DFT results

* Nb2Ti3C5 [R-3m], neutral N interstitial, 40-atom cell: HSE12s density of states within about 0.4 eV of the Fermi energy 0.220 states/eV per atom
* η-Ti3Cu3O, Ag dopant on a Ti site, substituted fraction x = 1/12: PBEsol density of states within about 0.4 eV of the Fermi energy 0.824 states/eV per atom
* orthorhombic CoIrAl2O8 [Immm]: OFR2 density of states within about 0.4 eV of the Fermi energy 0.392 states/eV per atom, spin polarisation of the electronic states near the Fermi level -23.81 %, maximum spin magnetic moment on a single atom 0.545 Bohr magnetons
* orthorhombic Hf3TaNi2 [Fmm2], neutral antisite Ni on the Hf sublattice (next to 7 Hf, 4 Ni and 4 Ta), 36-site supercell: PBEsol density of states within about 0.4 eV of the Fermi energy 0.980 states/eV per atom
* rhombohedral CaPdCuGa [R3m], neutral Pd vacancy, 32-site supercell: r2SCAN density of states within about 0.4 eV of the Fermi energy 0.432 states/eV per atom
* tetragonal TiV2Sn [P4_2/mmc]: OFR2 density of states within about 0.4 eV of the Fermi energy 1.410 states/eV per atom
* tetragonal Pt9CuZn2 [P4/mmm], Mg dopant on a Zn site, substituted fraction x = 1/8: HSE06 density of states within about 0.4 eV of the Fermi energy 0.604 states/eV per atom
* tetragonal Ta3Mo3CN3 [P4mm], W dopant on a Mo site (next to 2 N), substituted fraction x = 1/12: HISS density of states within about 0.4 eV of the Fermi energy 0.270 states/eV per atom
* orthorhombic CoSeBr [Pmmn], neutral antisite Co on the Se sublattice, 24-site supercell: r2SCAN+rVV10 density of states within about 0.4 eV of the Fermi energy 0.377 states/eV per atom, spin polarisation of the electronic states near the Fermi level -7.52 %, net μ_spin per cell 7.164 Bohr magnetons, maximum spin magnetic moment on a single atom 2.285 Bohr magnetons
* L10 NbIr: LDA density of states within about 0.4 eV of the Fermi energy 0.831 states/eV per atom
* Pt5Sn2 [P4/mmm]: r2SCAN density of states within about 0.4 eV of the Fermi energy 0.253 states/eV per atom
* rhombohedral Ca2RhPt3 [R-3m], neutral Ca vacancy, 24-site supercell: HSE12s density of states within about 0.4 eV of the Fermi energy 0.359 states/eV per atom